According to r2SCAN+rVV10, monoclinic (P21/c) ZrO2 with Mn on 9.38% of the cation sites and compensating vacancies on 4.69% of the O sites (stress-free, one quasi-random Zr29Mn3O61 cell) has a mean strain-clamped static permittivity, electronic plus ionic of 18.9, a lowest principal clamped static permittivity ε^S of 16.4, an intermediate principal component of the static permittivity tensor (clamped) of 19.5 and a maximum principal value of the clamped static dielectric tensor (constant strain) of 20.7.
According to r2SCAN+rVV10, Si-alloyed polar Pca2₁ HfO2 with Si on 6.25% of cation sites (stress-free, Hf30Si2O64 SQS supercell, one configuration) has a mean strain-clamped static permittivity, electronic plus ionic of 23.5, a static dielectric tensor component ε11 at fixed strain, with 1 along the long axis a of 18.5, a low-frequency dielectric constant along [010], clamped cell of 25.9 and a clamped static relative permittivity along the polar axis c of 26.1.
At the DFT (PBEsol) level, Hf0.5Zr0.5O2:Ba (3.12 cat%) in the monoclinic P21/c phase with compensating V_O on 1.56% of sites (polar-phase (001) in-plane lattice, ε∥ = -3%, this phase in its lowest-energy epitaxial orientation, single quasirandom Zr16Hf15BaO63 supercell) (remark: not checked against measurements) shows a mean strain-clamped static permittivity, electronic plus ionic of 18.6, a static κ normal to the film at fixed strain, long axis out-of-plane, 2-fold axis in-plane of 16.3, a mean optical dielectric constant of 5.18, a lowest principal clamped static permittivity ε^S of 15.9, an intermediate principal component of the static permittivity tensor (clamped) of 19.6 and a maximum principal value of the clamped static dielectric tensor (constant strain) of 20.3.
At the r2SCAN+rVV10 level, tetragonal (P42/nmc) Hf0.5Zr0.5O2 doped with Sc on 6.25% of the cation sites, with compensating vacancies on 1.56% and uncompensated vacancies on 3.12% of the O sites (stress-free, Hf15Zr15Sc2O61 SQS supercell, one configuration) (remark: this method missed its lab check; the tetragonal cell is distorted, and is tetragonal only on average) shows a mean strain-clamped static permittivity, electronic plus ionic of 41.2, a lowest principal clamped static permittivity ε^S of 19.7, an intermediate principal component of the static permittivity tensor (clamped) of 48.9 and a maximum principal value of the clamped static dielectric tensor (constant strain) of 54.8.